DFT results

BiSbTe3 [R3m, No. 160] | rev-vdW-DF2 | volume: 34 Å³ per atom
(11-20) SrCu3 surface [R-3m, No. 166], t_film = 4.2 Å | N12-SX (remark: doubtful: it includes the strain energy of another functional's geometry) | specific surface energy: 1.0 J m⁻²
CaPd4Al6 [P-6m2, No. 187], neutral vacancy on the Al sublattice (11-fold site), 33 atoms per supercell | HSEsol | N(E) within ~0.4 eV of EF: 0.315 states/eV per atom
Au7CuAl2 [I4/mmm, No. 139], neutral Cu-on-Au antisite defect (11-fold site), vs. pure elements, 30 atoms/cell | PBEsol | formation energy E_f: 0.4 eV
YAu, (100) slab, t ≈ 11 Å, outermost Au atoms replaced with Ag | BEEF-vdW | N(E) within ~0.2 eV of EF: 0.771 states/eV per atom
Ti2Pt2In, (100) slab, ≈7-Å-thick layer with the outermost Pt substituted by Pd, indices in the ordered crystal's lattice basis | HSE06 | work function φ: 3.9 eV
CuI, ultrathin sheet | PBEsol | theoretical largest spacing between adjacent energy levels near the Fermi level: 2.102 eV | theoretical energy gap between occupied and unoccupied states: 2.102 eV
YScIn2N4 [I-4m2], (100) surface, 4.7 Å film | N12-SX | theoretical bandgap energy: 1.8 eV